1. Ca3Co(CN)3 (space group P63/m): r²SCAN average volume of calcium atoms by Bader partitioning 13.4 Å³, average volume of cobalt atoms by Bader partitioning 19.3 Å³, average volume of carbon atoms by Bader partitioning 11.6 Å³, average volume of nitrogen atoms by Bader partitioning 19.0 Å³
2. Mg$_2$BaLi$_2$Ge$_2$ (space group R$\bar{3}$m, no. 166): r²SCAN average volume of lithium atoms by Bader partitioning 3.9 Å³, average volume of barium atoms by Bader partitioning 31.3 Å³, average volume of magnesium atoms by Bader partitioning 8.0 Å³, average volume of germanium atoms by Bader partitioning 52.2 Å³
3. Pb$_5$TeO$_8$ (space group P2$_1$/c, no. 14): r²SCAN average volume of lead atoms by Bader partitioning 24.3 Å³, average volume of tellurium atoms by Bader partitioning 8.6 Å³, average volume of oxygen atoms by Bader partitioning 14.2 Å³
4. Ag$_2$IrBa$_6$ (space group P2$_1$/c, no. 14): r²SCAN average volume of barium atoms by Bader partitioning 42.9 Å³, average volume of iridium atoms by Bader partitioning 41.9 Å³, average volume of silver atoms by Bader partitioning 53.4 Å³
5. Ti2MoNi (space group P4/mmm): r²SCAN average volume of titanium atoms by Bader partitioning 10.3 Å³, average volume of molybdenum atoms by Bader partitioning 20.1 Å³, average volume of nickel atoms by Bader partitioning 17.5 Å³
6. Ba2PbIrO6 (space group C2/m): r²SCAN average volume of barium atoms by Bader partitioning 23.7 Å³, average volume of lead atoms by Bader partitioning 19.0 Å³, average volume of iridium atoms by Bader partitioning 10.6 Å³, average volume of oxygen atoms by Bader partitioning 13.7 Å³
7. ZnCu$_2$Mg (space group Fm$\bar{3}$m, no. 225): r²SCAN average volume of magnesium atoms by Bader partitioning 5.3 Å³, average volume of copper atoms by Bader partitioning 16.9 Å³, average volume of zinc atoms by Bader partitioning 15.0 Å³
8. Ga$_5$Ag (space group Cmmm, no. 65): r²SCAN average volume of silver atoms by Bader partitioning 18.7 Å³, average volume of gallium atoms by Bader partitioning 17.4 Å³